Simulation summary

- ordered PbSe₀.₅Te₀.₅ (#59), (100) facet, 17.7 Å film: HSE06 hybrid DFT (remark: doubtful) specific surface energy 0.21 J/m²
- Sr₃Cu₂O₅ (#71), (010) facet, 3.9 Å film: vdW-DF-cx (remark: doubtful: it includes the strain energy of another functional's geometry) specific surface energy 1.27 J/m²
- CuTiO₃ (#2), neutral titanium monovacancy (V_Ti), 30-atom cell, from the pure elements: mBEEF (remark: doubtful: it includes the strain energy of another functional's geometry) E_f 12.61 eV
- Ru₂Pt₂NiAl₅ (#123): DFT (PBEsol) formation energy per atom -0.81 eV per atom
- Fe4TiSi3 (P4/mmm), Sb substituting for Si (site 3 of 3), 1 in 12: DFT (PBEsol) N(E) within ~0.4 eV of EF 0.581 states/eV per atom
- ordered In₀.₅Ga₀.₅As₀.₅Sb₀.₅ (#17), (110) facet, 13.0 Å film: HSE12+SOC (remark: doubtful: it includes the strain energy of another functional's geometry) specific surface energy 0.48 J/m²
- Pd4Ag3 (Immm): r2SCAN meta-GGA Debye temperature (elastic) 274.2 K
- NbCuAl (#107): DFT (PBEsol) N(E) within ~0.2 eV of EF 0.438 states/eV per atom, average Fermi velocity 4.680 10⁵ m/s, VRH shear modulus G 77.72 GPa, Young's modulus E in the Hill approximation 200.8 GPa, elastic stiffness constant C11 248.1 GPa, elastic stiffness constant C12 117.7 GPa
- Ir₄Al, thin film exposing the (100) face, about 9 Å thick ({310} on the underlying cubic axes), with Co for the outermost Ir: PBEsol+SOC E_vac − EF 4.70 eV
- TiAl₃ (#139), magnesium at the titanium position (Mg_Ti) (site 1 of 2), 25% Mg: mBEEF N(E) within ~0.4 eV of EF 0.423 states/eV per atom
- Ru₃Mo₃Ni₂ (#99): r2SCAN+rVV10 N(E) within ~0.4 eV of EF 0.802 states/eV per atom
- InAl₅As₃Sb₃ (#156), lead at the indium position (Pb_In), 1 in 4: r2SCAN0 (remark: doubtful) net μ_spin per cell 0.000 μB, largest atomic spin magnetic moment 0.000 μB
- ordered InSe₀.₇₅S₀.₂₅ (#6), ultrathin sheet, 1 layer: HSE12 computed Eg 2.70 eV
- Al₂B₃As₃Sb₂ (#44), (010) facet, 5.6 Å film: DFT (PBEsol) (remark: doubtful: the cells may differ in a second way, such as a distortion that only some of them made, so their differences needn't come from the stated change) specific surface energy 0.80 J/m²
- Zr3Ti3GaSb2 (P-62m): optB88-vdW N(E) within ~0.4 eV of EF 0.628 states/eV per atom
- ZrPdSn (#62): vdW-DF3-opt2 N(E) within ~0.4 eV of EF 0.675 states/eV per atom